| Compound | System | Theory | Remark | Result |
|---|---|---|---|---|
| thermal ALD of NiAl on Al/Ni-terminated NiAl(110) from Ni(iPr-amd)2, then Al(CH3)2Cl, then H2 | doses: 10 Pa for 2 s then 100 Pa for 10 s then 100 Pa for 10 s, with 5 s purges, iPr-amd: N,N'-diisopropylacetamidinate | a mean-field microkinetic model on RPBE//rev-vdW-DF2 (worse than guessing on published processes) | this model missed its lab check; the precursor already loosens a ligand as it lands; the model has no sink for the precursor's carbon, so any that stays limits growth; no growth of NiAl; that may be false, as this functional puts deposition too far uphill | net Al atom uptake per ALD cycle at 100 °C 0.00 atoms/nm²; net Ni atom uptake per ALD cycle at 100 °C 0.00 atoms/nm²; net Al atom uptake per ALD cycle at 400 °C 0.00 atoms/nm²; net Ni atom uptake per ALD cycle at 400 °C 0.00 atoms/nm² |
| thermal ALD of CuAl on Al/Cu-terminated η2-CuAl(001) (axes b < c < a) from Cu(hfac)(cod), then AlCl3, then H2 | doses: 10 Pa for 2 s then 100 Pa for 10 s then 100 Pa for 10 s, with 5 s purges, cod: 1,5-cyclooctadiene, hfac: hexafluoroacetylacetonate | a mean-field microkinetic model on optB88-vdW//rev-vdW-DF2 (worse than guessing on published processes) | this model missed its lab check; the precursor already loosens a ligand as it lands; the model has no sink for the precursor's carbon, so any that stays limits growth; saturation is unsure, as dense layers rebuild the surface; no growth of CuAl, with solid Al2O3 favoured; that may be false, as this functional puts deposition too far uphill; not yet steady | net Al atom uptake per ALD cycle at 200 °C -0.0057 atoms/nm²; net Cu atom uptake per ALD cycle at 200 °C 0.00 atoms/nm²; net Al atom uptake per ALD cycle at 300 °C -0.034 atoms/nm²; net Cu atom uptake per ALD cycle at 300 °C 0.00 atoms/nm² |